DFT results

| Crystal | Symmetry | Method | Theoretical bandgap [eV] | lab value |
|---|---|---|---|---|
| InNaTe2 | I-42d, No. 122 | DD-RSH-CAM with spin-orbit coupling | 2.49 | - |
| HfBe2 | P6/mmm | r2SCAN | 0.00 | - |
| HgF2 | Fm-3m | HSE06 | 2.89 | - |
| CsCN3H4 | Pnma | HSE06 | 5.36 | - |
| AlHg2PSe2 | Cc, No. 9 | HSE06 | 1.13 | - |
| Cd3AcN3 | P6_3/mmc, No. 194 | HSE06 | 0.14 | - |
| TlSbS2 | P2_1/m, No. 11 | PBE | 0.93 | TlSbS2 (P-1): band gap = 1.42 eV (thermal gap, conductivity vs temperature) |
| SnMgF4 | C2/c, No. 15 | r2SCAN+rVV10 | 3.88 | - |
| Re3Sr2O12Cl | P-1, No. 2 | HSE06 | 4.88 | - |
| LuCs2F5 | Amm2, No. 38 | PBE0 | 8.94 | - |
| InTeI | P2_1/c, No. 14 | HSE06 | 2.31 | - |
| L12 AlCu3 | - | PBEsol | 0.00 | - |